Hf2Ta2C3 (R-3m)
functional: r²SCAN
mean surface energy of the equilibrium morphology: 2.17 J/m2
dominant facet family's share of the equilibrium crystal shape (ECS) area: 93 %
equilibrium crystal shape (ECS) flatness: 1
elongation of the equilibrium morphology: 1.07
ECS sphericity: 0.82
nanoparticle formation energy (size 5 nm): -0.658 eV atom⁻¹

MnIr8 (I4/mmm)
functional: r²SCAN
modulus of elasticity in shear: 211 GPa
modulus of elasticity in tension: 522 GPa

1T-ZrTe2 (P-3m1)
functional: r²SCAN+rVV10
E_surf for the lowest-energy termination of the most easily formed face: 0.18 J/m2
work function Φ for the most stable facet and termination: 5.04 eV

La3Zn11 (Immm), (001)-oriented surface
functional: r²SCAN+rVV10
surface energy: 1.22 J/m2

Rb2CuTaSe4 (Fddd)
functional: r²SCAN
net magnetic moment μ: 0.00 μB/atom

Gd2WO6 (P212121), Mg interstitial (Mg_i)
functional: r²SCAN
binding energy of a single interstitial Mg atom: -0.45 eV
insertion voltage V_ins (one Mg atom added): -0.23 V
relaxation volume of one Mg interstitial: 6.2 Å^3
change in total magnetization of the cell upon insertion of one Mg atom: 0.00 Bohr magnetons

Zr5N2 (C2/c)
functional: r²SCAN+rVV10
net magnetic moment μ: 0.00 μB/atom

MgZn7O8 (Cm)
functional: HSEsol
E_form: -1.74 eV atom⁻¹

BeZnGe2As4 (I-4)
functional: r²SCAN
compression modulus: 73 GPa

MgIn3Ru4O16 (P2)
functional: r²SCAN
D_calc: 6.24 g/cm^3
formation energy with respect to competing phases: 27 meV atom⁻¹
cohesive energy of the solid: 4.74 eV atom⁻¹
density of states at the Fermi level: 0.14 per eV per atom

Ca3MoO6 (R-3)
functional: HSE
E_form: -2.73 eV atom⁻¹

CaMg14FeSi8O32 (P-1)
functional: r²SCAN+U
volume per atom: 10.6 Å^3/atom

Cu3Ta7O19 (P63/m)
functional: HSE
calculated minimum vertical gap between the valence and conduction bands: 2.63 eV
calculated electronic band gap Eg with SOC included: 2.43 eV

Ga3VO7 (R3m), (13-41) surface
functional: r²SCAN
surface energy: 1.04 J/m2

CeRhGa (Pnma)
functional: r²SCAN
remark: the magnetic order is undecided
net magnetic moment μ: 0.30 μB/atom

Y3AlO6 (Cmc21), (110) surface, slab: large
functional: the study of adsorption in HSE06 (starting from r²SCAN's structures)
adsorption energy E_ads of F at the HSE06 level: 0.69 eV

NiPd2 (I4/mmm)
functional: r²SCAN
maximum local moment m_max: 1.08 Bohr magnetons
volume magnetization μ0M: 0.46 T
absolute DOS spin polarization at EF: 73 %
energy of the lowest non-ferromagnetic order relative to the ferromagnetic state: 27 meV per magnetic atom

MgHgZn2Se4 (I-42m)
functional: r²SCAN
compression modulus: 57 GPa

Pb2WO5 (C2/m), neutral vacant O site (Va_O)
functional: r²SCAN+rVV10
ΔM_tot per vacancy: 0.00 Bohr magnetons

ZnNiO2 (R-3m)
functional: r²SCAN+U
net magnetic moment μ: 0.00 μB/atom

LaVN3 (P1)
functional: the study of doping limits (r²SCAN, against HSE06's band edges)
p-type doping limit above the VBM: 1.10 eV

Ni5O4(AsO4)2 (C2/m)
functional: r²SCAN
modulus of elasticity in shear: 63 GPa
modulus of elasticity in tension: 161 GPa

CuGa5S8 (F-43m)
functional: r²SCAN
E_form: -0.69 eV atom⁻¹

SrIn2S4 (strontium thioindate) (Pnma)
functional: HSE
calculated energy gap: 2.39 eV